According to DSH, In₂MgTe₄ (I-42m, no. 121) has a computed band gap of 1.8 eV.